formula  symmetry  system  functional  remark  surface energy per unit area [J/m2]  measured
rhombohedral B2NP(11-20) surface  R3m  8.7-Å-thick slab  DFT (PBEsol)  doubtful: it includes the strain energy of another functional's geometry  0.6  -
orthorhombic In2GaP2As(010) surface  Imm2  6.1-Å-thick slab  r2SCAN meta-GGA  doubtful: it includes the strain energy of another functional's geometry  0.8  -
tetragonal In2AlAs3(100) surface  I-4m2  4.2-Å-thick slab  optB88-vdW  doubtful: it includes the strain energy of another functional's geometry  0.6  -
Tl  P63/mmc  (11-20) surface, 6.9 Å film  DFT (PBEsol)  -  0.4  Tl (phase not stated): mean surface energy 0.56 J/m² (553 K)